{"compound": "TaNbMo8", "space_group": "P4/m", "system": "+0.5% biaxial strain in the (100) plane", "method": "DFT (PBEsol)", "theoretical energy gap [eV]": 0.00}
{"compound": "BiCa2O6Os", "space_group": "No. 148", "system": "-2% biaxial strain in the (0001) plane", "method": "r2SCAN meta-GGA", "net magnetization [μ_B/atom]": 0.30}